InGa2As3 [Imm2, orthorhombic], pressurized to 1 GPa by PET-MAD-S 1.6 (machine-learned potential) → bulk modulus 64 GPa